Calculated properties

According to ωB97X-D3(BJ), gaseous MnCp(CO)(PH3)⁺ (sextet, cation of: carbonyl(cyclopentadienyl)(phosphine)manganese) (remark: a ground state's spin is unsure) has a net atomic charge of manganese in the Hirshfeld scheme of 0.37 e, a net Hirshfeld charge on the C₅H₅ ligand of 0.04 e, a Hirshfeld partial charge on the carbonyl (CO) ligand of 0.21 e, a phosphine Hirshfeld charge of 0.37 e, a Hirshfeld spin population ρ_spin(Mn) of 4.52 and a Hirshfeld spin on Cp of 0.31.